IrO(CH<sub>2</sub>CHCHCH<sub>2</sub>)* on Ir(211) was studied in rev-vdW-DF2, where its d<sub>min</sub>(Ir_ads-Ir_surf) equals 2.62 Å, its shortest adsorbate-to-substrate C–Ir bond distance equals 2.10 Å, its shortest adsorbate-to-substrate O–Ir bond distance equals 1.91 Å, its maximum Ir–C bond distance in the adsorbate equals 2.17 Å, its longest C–C bond in the adsorbed species equals 1.49 Å and its iridium–oxygen bond length in the adsorbate equals 1.98 Å.